rhombohedral ScAlO3 (scandium orthoaluminate) (No. 161), (11-20) face, film thickness 7.6 Å
functional: PBEsol
ionization energy: 6.60 eV

CdZn3S4, (11-20) film, about 8 Å thick (on the ordered crystal's own axes)
functional: HSE06@PBE
ionization energy: 6.96 eV

clinopyroxene magnesium metagermanate (No. 15), (001) face, film thickness 7.6 Å
functional: PBEsol
ionization energy: 6.63 eV

Sb4SeTe5 (C2/m), sheet, 1 layer
functional: PBEsol+D3
ionization energy: 4.95 eV

rhombohedral Y2Ni2BiSb (No. 160), (11-20) face, film thickness 4.5 Å
functional: LDA
ionization energy: 3.45 eV

trigonal HfSSe (No. 156), free-standing 2D crystal, 1L nanosheet
functional: LDA
remark: doubtful
ionization energy: 6.10 eV

zinc-blende SiGe, (110) face, 7.9 Å thick hydrogen-passivated film
functional: PBE
ionization energy: 4.62 eV

SnSi2Ge3 (P3m1), (11-20) surface, 4.0 Å film, hydrogen-capped
functional: PBEsol
ionization energy: 4.95 eV